Simulation summary

- clean (001) surface of C54-type TiSi2, reaction Mo(cht)(CO)3 → Mo(cht)(CO)2* + CO* (Mo(cht)(CO)3 = tricarbonyl(cycloheptatriene)molybdenum), A = 1.57 nm², P = 10 Pa: transition-state theory on optB88-vdW//r²SCAN+rVV10 (remark: r2SCAN+rVV10 missed its lab check on sticking probabilities; a lower, reacted state exists; a structure isn't fully relaxed; includes a rearrangement of the surface; its electronic state is in doubt; other bonds change too; the adsorbed molecule has a nearly broken bond; the slab has a lower form) Arrhenius activation energy of the surface reaction starting from the adsorbed state at 250 °C 0.27 eV, log k (base 10, k in s⁻¹) for the surface reaction from the adsorbed state at 250 °C 10.7, log10(forward TOF / s⁻¹) at 250 °C, without the back reaction 4.1
- near-interface oxygen vacancy in a-Al2O3/a-InGaZnO4, 5.1 Å into the amorphous Al2O3 from interface 2, total charge 0, reaction: the O vacancy + H2 → 2 H on its cations: RPBE + transition-state theory with a kT/h prefactor (remark: one path at one site in one model; not checked against measurements) common logarithm of the forward rate coefficient in s⁻¹, with zero-point correction, at 125 °C 5.5, common logarithm of the forward rate coefficient in s⁻¹, with zero-point correction, at 400 °C 8.8, log10 of the ZPE-corrected reverse rate constant in s⁻¹ at 125 °C -5.4, log10 of the ZPE-corrected reverse rate constant in s⁻¹ at 400 °C 2.3